We ran SCAN+rVV10 on the neutral point defect Al_In in trigonal Al₃InPAs₃ (P3m1) (32-atom simulation cell, with respect to the elemental phases) (remark: doubtful: it includes the strain energy of another functional's geometry) and found that its defect formation enthalpy ΔHf is -0.82 eV.